Calculated properties

Formula & Symmetry & Case & Method & Result \\
\hline
B$_4$O$_8$U & C2/c & (310) surface plane & r2SCAN & ionization energy 5.37 eV \\
GaIr$_2$Pt$_4$Th$_2$ & C2 & - & r2SCAN & formation energy from the elements -0.95 eV atom⁻¹ \\
O$_9$Ta$_2$Zn$_4$ & P$\bar{3}$c1 & (0001) surface plane, against: CdTe & HSE06, as a correction to r2SCAN+rVV10 & HSE06-calculated ionization energy (IE) 7.02 eV; EA (HSE06) 2.26 eV \\
CdFePd$_6$Pt$_4$ & P4/mmm & - & r2SCAN & volume per atom 15.2 A^3/atom \\
RhPt2 & P-3m1 & - & r2SCAN+rVV10 & bulk modulus B$_0$ 251 GPa \\
B$_2$PtTa$_2$ & Cmmm & - & a learned potential, on a structure that the potential relaxed and DFT didn't & V$_{MLIP}$ (MLIP-relaxed geometry, not DFT-relaxed) 12.01 A^3/atom; MLIP formation energy (MLIP-relaxed structure, no DFT relaxation) -0.716 eV atom⁻¹; energy relative to competing phases from a machine-learning potential, on a geometry optimized with the potential but not with DFT 95 meV per atom \\
B$_{10}$C$_{10}$Li$_{14}$Pt$_5$ & R$\bar{3}$m & - & r2SCAN+D4 & ρ 6.09 g/cm³; energy above the convex hull of competing phases 46 meV per atom; total DOS at the Fermi energy 0.11 per eV per atom \\
MgS$_2$Sn & R$\bar{3}$m & - & r2SCAN+rVV10 & ρ 4.08 g/cm³; energy above the convex hull of competing phases 124 meV per atom; cohesion energy 3.85 eV atom⁻¹ \\